Simulation summary

| formula | space group | system | theory | remark | ΔE$_{f}$ [eV] |
|---|---|---|---|---|---|
| TlGe3SbTe5 | Cm | neutral Sb-on-Te antisite (site 1 of 5), 30-atom cell, from the pure elements | hybrid DFT (HSE06) | doubtful: it includes the strain energy of another functional's geometry | 1.0 |
| Ca2Zn2SiGe | P-6m2 | neutral Zn vacancy (next to 3 Si), 24-atom cell, from the pure elements | DFT-LDA | doubtful: it includes the strain energy of another functional's geometry | 1.7 |